DFT results

Formula & Space group & Functional & Enthalpy of formation [eV per atom] \\
\hline
HgSe$_2$ & C2/m, monoclinic & optB86b-vdW & 0.01 \\